Computed values

* InMgI2Cl [P4/mmm, No. 123]: BEEF-vdW highest Γ-point phonon frequency of the simulation cell 330.3 1/cm
* CuAuNi2 [C2/m, No. 12]: PET-OMat-S (machine-learned potential) highest Γ-point phonon frequency of the simulation cell 242.5 1/cm
* PbInSb [P3m1, No. 156]: HSE highest Γ-point phonon frequency of the simulation cell 123.0 1/cm
* Sn2VTiO8 [Immm, No. 71]: r²SCAN highest Γ-point phonon frequency of the simulation cell 790.8 1/cm, maximum local spin moment 0.876 μB
* Cs2Rb2OI2 [I4/mmm]: r²SCAN highest Γ-point phonon frequency of the simulation cell 243.1 1/cm
* PbAl3 [Pm-3m, No. 221]: GGA-PBEsol highest Γ-point phonon frequency of the simulation cell 206.7 1/cm
* Fr2CuAgTiTe4 [C222]: r²SCAN+D3(BJ) highest Γ-point phonon frequency of the simulation cell 285.7 1/cm
* ordered Cd0.25Hg0.25Zn0.5Te [Cm, No. 8]: HSE highest Γ-point phonon frequency of the simulation cell 173.2 1/cm, ΔE_mix vs. Cm HgZnTe2 and Cm CdZnTe2 0.539 meV/atom